Computed values

1. hexagonal AuSi [P6$_3$/mmc]: GGA-PBEsol density of states within about 0.2 eV of the Fermi energy 0.380 states/eV per atom, mean Fermi speed 8.569 10⁵ m/s, Voigt–Reuss–Hill shear modulus 21.15 GPa, Hill-averaged Young's modulus 60.03 GPa, elastic tensor component C$_{11}$ 149.7 GPa, elastic tensor component C$_{12}$ 116.4 GPa
2. PdTe2 [P-3m1]: OFR2 density of states within about 0.2 eV of the Fermi energy 0.495 states/eV per atom, mean Fermi speed 6.128 10⁵ m/s
3. LaB4C4 [P-6m2], +1.2% biaxial strain in the (0001) plane: MS2 density of states within about 0.2 eV of the Fermi energy 0.405 states/eV per atom, strain energy 4.397 meV/atom, average in-plane stress (σ$_{xx}$ + σ$_{yy}$)/2 (tensile > 0) 6.286 GPa
4. cubic Y$_2$Ir$_6$B [Fm$\bar{3}$m], +2% (001) biaxial strain, out-of-plane dimension fixed: r2SCAN meta-GGA density of states within about 0.2 eV of the Fermi energy 0.454 states/eV per atom, average in-plane stress (σ$_{xx}$ + σ$_{yy}$)/2 (tensile > 0) 9.774 GPa